We ran r²SCAN on SrCaScInTe4 [P2/m] and found that its energy of formation is -1.46 eV/atom.
When WMo2O6 [P-31m] is calculated with r²SCAN+U, the bulk modulus is 241 GPa.
We ran r²SCAN+rVV10 on InGa3S4 [P3m1] and found that its volume is 22.7 Å³/atom.
We ran r²SCAN on the (321) surface plane of A15 Ta3Ge and found that its surface energy is 2.17 J/m2.
When trigonal Mg3Ge3Se4S2 [P-3m1, no. 164] is calculated with HSE06+D3, the volume is 19.5 Å³/atom.
We ran r²SCAN+rVV10 on the (221) surface plane of monoclinic BiNaSe2 [C2/c, no. 15] and found that its surface energy is 0.40 J/m2.
When Ag2Zn2Fe(PO4)3 [C2/c] is calculated with r²SCAN+U, the density is 5.16 g/cm³ and the energy above competing phases is 11 meV/atom.
We ran perturbation theory (r²SCAN) on rhombohedral ZnCdGe2O6 [R3, no. 146] (temperature: 300, bands: hse06, carriers: electrons, doping: 19) and found that its electronic permittivity, as AMSET was given it is 4.5.
When tetragonal Pd5Ni2 [I4/mmm, no. 139] is calculated with r²SCAN, the energy of formation is 0.01 eV/atom.
When monoclinic lithium metavanadate [P21/c, no. 14] is calculated with a symmetry test for piezoelectricity, the largest harvesting figure e31,f²/ε is 0.0 GPa, the hydrostatic piezoelectric coefficient is 0.0 pC/N, the largest piezoelectric shear coefficient is 0.0 pC/N and the largest coupling of a shear thickness vibration is 0.0 %.
We ran r²SCAN on tetragonal BiSn6Ir5 [I4mm, no. 107] and found that its bulk modulus is 151 GPa.
When rhombohedral Ni4MgO8 [R-3m, no. 166] is calculated with r²SCAN+U, the calculated least direct gap is 0.78 eV.
When SrZnAl3 [I4mm] (spin-orbit: if heavy) is calculated with r²SCAN, the resistivity at 300 K of a square wire 8 nm wide in r2SCAN, with any correction for spin-orbit coupling is 30.8 μΩ cm.
When the (100) surface plane of monoclinic AlMgSiP3 [Cm, no. 8] is calculated with r²SCAN (remark: may be polar), the surface energy is 1.03 J/m2.
When tetragonal gallium arsenate [I41md, no. 109] (temperature: 300, bands: hse06, carriers: electrons, doping: 19) is calculated with derived from HSE06 and from r²SCAN's bands fitted to HSE06's (with spin-orbit coupling), the calculated band gap with spin-orbit coupling is 2.39 eV.
We ran r²SCAN+rVV10, without spin-orbit coupling, averaged at 300 K, over all directions on rhombohedral palladium disulfide [R-3m, no. 166] and found that its mean hole mass is 1.39 mₑ.
We ran HSE06 on rhombohedral ScAgTe2 [R-3m, no. 166] and found that its calculated least direct gap is 1.72 eV.
When hexagonal sodium aluminate [P63/mmc, no. 194] is calculated with r²SCAN, the net moment is 0.00 μB/atom.
When monoclinic OF7P [Pm, no. 6] is calculated with r²SCAN+rVV10, the volume is 13.6 Å³/atom.
When orthorhombic Ni2CoSi6 [Immm, no. 71] (spin-orbit: if heavy) is calculated with phonons alone in r²SCAN, at 300 K, the phonon-limited resistivity at 300 K in r2SCAN, with any correction for spin-orbit coupling is 5.90 μΩ cm and the mean free path of electrons at 300 K is 33.1 nm.
When orthorhombic CoBe3S4 [Pmn21, no. 31] is calculated with r²SCAN, the volume is 15.5 Å³/atom.
We ran r²SCAN on hexagonal In3Ir2RhZr3 [P-62m, no. 189] (remark: the magnetic order is undecided) and found that its largest atomic moment is 0.22 μB, its magnetisation is 0.02 T, its size of the spin polarisation at Fermi level is 12 % and its lead of parallel spins over the best other order is 1 meV per magnetic atom.
We ran r²SCAN on the (01-15) surface plane of rhombohedral BiPbTe4 [R-3m, no. 166] and found that its surface energy is 0.31 J/m2.
When BiCl3 [R-3c] is calculated with G0W0@r²SCAN (with r²SCAN's spin-orbit coupling added), the calculated least direct gap by G0W0 with spin-orbit coupling is 2.65 eV and the calculated excess of the least direct gap over the band gap by G0W0 with spin-orbit coupling is 0.00 eV.
We ran PBEsol on the (01-12) surface plane of rhombohedral Cu3Ir2 [R-3m, no. 166] and found that its surface energy is 2.23 J/m2.
We ran r²SCAN+rVV10 on cubic tin dioxide [Fd-3m, no. 227] and found that its net moment is 0.00 μB/atom.
We ran r²SCAN+rVV10 on 2H-cuprous aluminate and found that its shear modulus is 89 GPa and its Young's modulus is 231 GPa.
When orthorhombic Mo2V2O11 [Pmn21, no. 31] is calculated with r²SCAN+U (remark: without LO-TO splitting), the top optical phonon is 1017 cm-1.
When the (100) surface plane of cubic Ga4Sb3As [P-43m, no. 215] is calculated with r²SCAN+rVV10, the surface energy is 0.86 J/m2.
When orthorhombic yttrium(III) sulfide [Pnma, no. 62] is calculated with HSE06+D3, the net moment is 0.00 μB/atom.
When triclinic Mn2Ni3Mg8O13 [P1, no. 1] (elements: Mg and Ni) is calculated with r²SCAN+U, the energy of the cheapest swap of Mg and Ni is -0.06 eV.
When orthorhombic VZn2N3 [Cmc21, no. 36] is calculated with r²SCAN, the net moment is 0.00 μB/atom.